Crystal  System  Theory  Remark  Result
amorphous HfO2 film surface with an areal OH density of 6.7/nm²  reaction O-H* + HfCp(NMe2)3 → O-Hf(C5H5)(NMe2)2* + HNMe2 (HfCp(NMe2)3 = (cyclopentadienyl)tris(dimethylamido)hafnium) at a full inhibitor layer of pyrrole (bound by pyrrole + OH* → C4H4N* + H2O; 3.3 per nm²), 1.19 nm² supercell  ωB97M-V//r2SCAN+rVV10  not checked against measurements; a surface atom is drawn up, over an unknown barrier; one patch of a glass that a learned potential made; other bonds change too  energy change of reaction from isolated reactants to adsorbed products -0.29 eV; energy of the separated products relative to the separated reactants -0.14 eV
bare Mo(110) slab  reaction [O]* + Ru(tmm)(CO)3 → [O]Ru(tmm)(CO)2* + CO (Ru(tmm)(CO)3 = tricarbonyl(trimethylenemethane)ruthenium) at a full inhibitor layer of acetic acid (bound by AcOH → C2H3O* + O* + ½ H2; 3.9 per nm²), 1.54 nm² supercell  rev-vdW-DF2//r2SCAN+rVV10  not checked against measurements  energy change of reaction from isolated reactants to adsorbed products 0.29 eV
elementary step CH2OH* + * → CH2* + OH* on Ni(111)  -  optB88-vdW//rev-vdW-DF2  not checked against measurements  Δ_rE for separately adsorbed species -0.71 eV
TiN (100), bare  reaction MoCl5 → MoCl4* + Cl* at a full inhibitor layer of butyltrihydroxysilane (bound by Si(nBu)(OH)3 → SiC4H11O3* + ½ H2; 5.6 per nm²), less one molecule per cell,, 1.78 nm² supercell  rev-vdW-DF2//r2SCAN+rVV10  not checked against measurements; a product has no bond to the surface, and might desorb  energy change of reaction from isolated reactants to adsorbed products -1.76 eV
H abstraction from H2O* by Me-amd* yielding OH* and HMe-amd* on the (10-15) surface of ruthenium  HMe-amd: N,N'-dimethylacetamidine, Me-amd: N,N'-dimethylacetamidinate  RPBE//rev-vdW-DF2  not checked against measurements  Δ_rE for separately adsorbed species -0.15 eV
bare (001) face of TiSi2 in the C54 structure (Strukturbericht notation)  reaction Hf(NMe2)4 → Hf(NMe2)3* + NMe2* (Hf(NMe2)4 = tetrakis(dimethylamido)hafnium) at a full inhibitor layer of bis(dimethylamino)dimethylsilane (bound by SiMe2(NMe2)2 → SiC4H12N* + C2H6N*; 1.3 per nm²), 1.57 nm² supercell  optB88-vdW//r2SCAN+rVV10  not checked against measurements; a product has no bond to the surface, and might desorb; the inhibitors move aside, over an unknown barrier; the slab has a lower form  energy change of reaction from isolated reactants to adsorbed products 1.66 eV
scission of chemisorbed SiH3SiH2SiH2 into adsorbed SiH2SiH2 and adsorbed SiH3 on CsCl-type RuSi(110) with Ru/Si termination  -  RPBE//rev-vdW-DF2  not checked against measurements; an adsorbate has partly split; a bond is so stretched that an adsorbate may be little more than its pieces  Δ_rE for separately adsorbed species 0.02 eV
elementary step SiH3SiH2SiH2* + * → SiH3SiH2* + SiH2* on Si-terminated NbSi2(10-12)  -  optB88-vdW//rev-vdW-DF2  not checked against measurements  Δ_rE for separately adsorbed species -0.29 eV
the reaction CoI* → Co* + I* on Al/Co-terminated CoAl(110)  -  optB88-vdW//rev-vdW-DF2  this method puts whole depositions too far uphill; the program warned about an electronic state  Δ_rE for separately adsorbed species -0.25 eV
hydrogenated amorphous silicon carbonitride (SiCN:H) with 39% H (modelled as Si36N22C28H54)  reaction Si-CH3 + HCl → Si-Cl + CH4 of one molecule with one Si-CH3 bond, at one 1.86 Å bond picked as typical, with the attacked Si bonded to 2 N and 2 C, and the leaving C to 3 H and 1 Si at angles of 110°, 110° and 113° to the bond  r2SCAN on r2SCAN+rVV10 geometries  the same calculation in r2SCAN+rVV10 missed its lab check on reaction energies; the glass is a bond-switching model  reaction energy ΔE (from the isolated molecule and bare glass, byproduct released as gas, negative if favorable) -1.31 eV
reaction Si2H6* → 2 SiH3* on Sc/Si-terminated ScSi(010) (axes c < a < b)  -  RPBE//rev-vdW-DF2  not checked against measurements  Δ_rE for separately adsorbed species -0.43 eV
bare W(110) slab  reaction HfCp2Me2 → Hf(C5H5)2Me* + Me* (HfCp2Me2 = bis(cyclopentadienyl)dimethylhafnium) at a full inhibitor layer of 3-hexyne (bound by hexyne → C6H9* + ½ H2; 3.4 per nm²), 1.48 nm² supercell  optB88-vdW//r2SCAN+rVV10  not checked against measurements; a product has no bond to the surface, and might desorb  energy change of reaction from isolated reactants to adsorbed products 0.99 eV